Simulation summary

Task: estimate the HSE06 result for Li on Mg's site next to N on O's site in MgO in Fm-3m (charge +3, spin 1/2, about Cs symmetry, nucleus: Mg with 6 O at 2.03 to 2.42 Å, 3.23 Å from the atom with the most spin, mean of 2 alike) (remark: the isotropic part lacks core polarization).
Answer: principal ²⁵Mg hyperfine value (smallest in size) -0.09 MHz, principal ²⁵Mg hyperfine value (middle in size) -0.10 MHz and principal ²⁵Mg hyperfine value (largest in size) -0.59 MHz